Calculated properties

| Compound | Space group | Functional | Remark | Result |
|---|---|---|---|---|
| FeCo2InC | P4/mmm | r2SCAN | metallic, and in good metals electrons carry most of the heat | B/G 2.13; longitudinal acoustic velocity 5.96 km/s; sound velocity vT (shear mode) 3.20 km/s; average elastic wave velocity vm 3.58 km/s; Debye temperature 472 K; theoretical minimum κL 1.4 W/(m·K) |
| Li4Pa3Se8 | R-3m | r²SCAN+rVV10 | - | ab-plane effective electron mass 35 m_e |
| Fe2CoRh | P4/mmm | r2SCAN | - | net magnetization 2.15 T; spin polarization ratio at the Fermi level -60 % |
| RhBr3 (rhodium(III) bromide) | C2/m | r²SCAN+rVV10 | - | elastic constant C46 -0.6 GPa |
| YTaRu2 | Fm-3m | r2SCAN | - | reflectance dip wavelength 410 nm; reflectance at the dip minimum 47 % |
| Ti2FeNiIr2Al2 | P-4m2 | r2SCAN | - | Ir 5d electron count per atom (filled states) 8.1; centre of gravity of the occupied Ir 5d states with respect to the Fermi energy -3.78 eV; Al 3p electron count per atom (filled states) 2.5; centre of gravity of the occupied Al 3p states with respect to the Fermi energy -4.03 eV |
| LaNi9Zn2 | P4/mbm | r2SCAN | - | Zn 3d electron count per atom (filled states) 10; centre of gravity of the occupied Zn 3d states with respect to the Fermi energy -7.34 eV |
| Rb2ZnCoF6 | Fm-3m | r²SCAN+U | - | dNN(Zn–F) 2.05 Å; dNN(Co–F) 2.07 Å; dNN(Rb–F) 2.91 Å |